Computed values

At the PBEsol on HSE06 geometries level, the point defect V_Hf in zircon-type HfO4Si (charge +1, spin 1/2, about C1 symmetry, nucleus: Hf with 8 O at 2.09 to 2.28 Å, 4.56 Å from the atom with the most spin) (remark: the state is in doubt) shows a Voronoi spin population of the atom of -0.001 electrons.

At the HSE level, Ru on Zn's site in wurtzite ZnO (P63mc) (charge +3, spin 1/2, about Cs symmetry, nucleus: Ru with 5 O at 1.77 to 2.08 Å, part of the defect and with the most spin) shows a Voronoi spin population of the atom of 0.718 electrons, a N_s↑ − N_s↓ in the atom's PAW sphere of 0.003 electrons, a p contribution to the site's PAW-sphere spin magnetisation of -0.001 electrons and a d-projected spin magnetization within the atom's PAW sphere of 0.705 electrons.

According to PBEsol on HSE06 geometries, the V_Ge-V_Si complex in zinc blende Si0.5Ge0.5 (No. 216) (an ordered alloy, charge -3, spin 1/2, about C1 symmetry, nucleus: Ge with 3 Si at 2.43 to 2.45 Å, 3.3 Å from the atom with the most spin) (remark: sensitive to the k-mesh) has a Voronoi spin population of the atom of 0.013 electrons.

At the PBEsol on HSE06 geometries level, the P_Si-V_N complex in beta-N4Si3 (charge -3, spin 1/2, on the N site with 3 Si at a mean 1.74 Å, about Cs symmetry, nucleus: Si with 3 N at 1.75 to 1.77 Å and 1 P at 2.16 Å, 2.16 Å from the atom with the most spin, mean of 2 alike) (remark: its atoms moved far from the named sites) shows a Voronoi spin population of the atom of 0.048 electrons.

At the HSE level, the point defect Co_Si in 4H-CSi (No. 186) (4H polytype, charge -2, spin 3/2, on the hexagonal site of Si, about C3v symmetry, nucleus: Co with 4 C at 2.02 to 2.03 Å, part of the defect and with the most spin) shows a Voronoi spin population of the atom of 2.496 electrons, a N_s↑ − N_s↓ in the atom's PAW sphere of 0.014 electrons, a p contribution to the site's PAW-sphere spin magnetisation of 0.105 electrons and a d-projected spin magnetization within the atom's PAW sphere of 2.281 electrons.

According to r2SCAN on HSE06 geometries, the C_Si-Sn_Si complex in quartz (O2Si) (No. 154) (charge +1, spin 1/2, about C1 symmetry, nucleus: Si with 4 O at 1.60 to 1.67 Å, 1.67 Å from the atom with the most spin) has a Voronoi spin population of the atom of -0.008 electrons.

At the DD-PBE0 on HSE06 geometries level, the Au_Si-C_Si complex in c-Si (charge 0, spin 1/2, about Cs symmetry, nucleus: Si with 4 Si at 2.36 Å, 3.87 Å from the atom with the most spin) shows a Voronoi spin population of the atom of 0.022 electrons.

According to r2SCAN on HSE06 geometries, Al on Hf's site in monoclinic HfO2 (P21/c) (charge +1, spin 1, about C1 symmetry, nucleus: O with 3 Hf at 2.03 to 2.18 Å, 2.71 Å from the atom with the most spin) (remark: a lower, rearranged state exists) has a Voronoi spin population of the atom of 0.071 electrons.

According to r2SCAN on HSE06 geometries, O on P's site in zinc-blende GaP (F-43m) (charge 0, spin 1/2, about C3v symmetry, nucleus: Ga with 3 P at 2.36 Å, with the most spin) has a Voronoi spin population of the atom of 0.377 electrons.

At the HSE level, the W_In-V_In complex in GaInO4Zn (No. 10) (Ga and Zn ordered in rows, charge +1, spin 1/2, on the In site with 6 O at a mean 2.19 Å and the In site with 6 O at a mean 2.19 Å, about C1 symmetry, nucleus: In with 6 O at 2.14 to 2.22 Å, 5.06 Å from the atom with the most spin) shows a Voronoi spin population of the atom of 0.000 electrons.

At the DD-PBE0 on HSE06 geometries level, F on As's site in zinc-blende GaAs (F-43m) (charge +1, spin 1/2, about Cs symmetry, nucleus: Ga with 3 As at 2.45 to 2.48 Å, with the most spin) (remark: this charge is never the stable one) shows a Voronoi spin population of the atom of 0.360 electrons.

At the DD-PBE0 on HSE06 geometries level, La on Hf's site in HfZrO4 (Pc) (polar orthorhombic phase, Hf and Zr in alternate (001) planes, charge 0, spin 1/2, about C1 symmetry, nucleus: Hf with 7 O at 2.09 to 2.20 Å, 2.13 Å from the atom with the most spin) (remark: a lower, rearranged state exists; the defect's images may have set the spin's place) shows a Voronoi spin population of the atom of -0.007 electrons.